LDA gives wurtzite AlN with Mg on 16.7% of the cation sites and Ti on 16.7% of the cation sites ((0001) film at +3% biaxial strain, one quasi-random Al32Mg8Ti8N48 cell) (remark: the same calculation in r2SCAN+rVV10 missed its lab check) an ion-clamped dielectric constant perpendicular to c of 5.46 and an ε∞,∥ of 5.94.